* rhombohedral AgZnIn₂ in R3̄m, No. 166: r²SCAN average Bader charge of Ag -0.25 e, average Bader charge of Zn -0.04 e, average Bader charge of In 0.14 e
* orthorhombic Fe₄Ni₃Si in Immm, No. 71: r²SCAN average Bader charge of Fe 0.23 e, average Bader charge of Ni -0.36 e, average Bader charge of Si 0.16 e
* orthorhombic ZrRuZn₂ in Pmmn, No. 59: r²SCAN average Bader charge of Zr 1.51 e, average Bader charge of Ru -1.13 e, average Bader charge of Zn -0.19 e
* tetragonal BaV₂P₂ in I4/mmm, No. 139: r²SCAN average Bader charge of Ba 1.32 e, average Bader charge of V 0.98 e, average Bader charge of P -1.64 e